Cu2P (space group Fm-3m); r²SCAN; PDOS(E$_F$) of copper 3d orbitals per eV per atom of Cu: 0.21; PDOS(E$_F$) of phosphorus 3p orbitals per eV per atom of P: 0.58
La8Mg2Ag (space group C2/m); r²SCAN; PDOS(E$_F$) of lanthanum 5d orbitals per eV per atom of La: 1.17; PDOS(E$_F$) of lanthanum 4f orbitals per eV per atom of La: 0.12; PDOS(E$_F$) of silver 4d orbitals per eV per atom of Ag: 0.087